InGa5As6 in Pmm2
functional: DFT-LDA
remark: doubtful: the gap is so narrow that the bands may be crossed or inverted
calculated smallest direct gap: 0.075 eV

Ca3AlGa2Si2NbO14 in C2, +1% uniaxial deformation along [100], cell otherwise fixed
functional: r²SCAN
calculated smallest direct gap: 4.367 eV

YScCu2Te4 in P2/m
functional: GW (G₀W₀@r2SCAN)
calculated smallest direct gap: 1.341 eV

LaYO3 (lanthanum yttrium oxide) in P-3m1, [0001] axis strained uniaxially by +2%
functional: HSE
calculated smallest direct gap: 5.537 eV